crystal & space group & system & method & result \\
\hline
GeSc$_{4}$Se$_{3}$ & I4/mmm & neutral Se monovacancy (V$_{\mathrm{Se}}$) (site 2 of 2), supercell size: 32 atoms & r2SCAN & density of states within about 0.4 eV of the Fermi level 0.433 states/eV per atom \\
Al$_{6}$Co$_{5}$ & C2/m & Pt replacing Co (Pt$_{\mathrm{Co}}$) (14-fold site), 1 of 15 replaced & SOGGA & density of states within about 0.4 eV of the Fermi level 0.453 states/eV per atom \\
C$_{3}$Hf$_{2}$Nb & I4/mmm & neutral Hf monovacancy (V$_{\mathrm{Hf}}$), supercell size: 30 atoms & PBEsol & density of states within about 0.4 eV of the Fermi level 0.264 states/eV per atom \\
InLa$_{12}$Sn$_{3}$ & P4/mmm & - & r2SCAN & density of states within about 0.4 eV of the Fermi level 1.165 states/eV per atom \\
YPt2Cu2 & I4/mmm & neutral Pt-on-Cu antisite, 25-atom cell & PBEsol & density of states within about 0.4 eV of the Fermi level 0.356 states/eV per atom \\
InRh$_{3}$ & I4/mmm & Ge replacing In (Ge$_{\mathrm{In}}$), 1 of 8 replaced & HISS & density of states within about 0.4 eV of the Fermi level 0.451 states/eV per atom \\
CaPt$_{2}$ScTi & I$\bar{4}$m2 & Nb replacing Sc (Nb$_{\mathrm{Sc}}$), 1 of 5 replaced & HISS & density of states within about 0.4 eV of the Fermi level 0.511 states/eV per atom \\
Ba$_{3}$O$_{3}$S$_{4}$V$_{2}$ & P6$_{3}$ & Sc replacing vanadium (Sc$_{\mathrm{V}}$) (3-fold site), 1 of 4 replaced & LDA & density of states within about 0.4 eV of the Fermi level 0.206 states/eV per atom; spin polarisation near the Fermi level 65.85 %; net spin moment of the cell 1.555 μB; largest spin moment on one atom 0.821 μB \\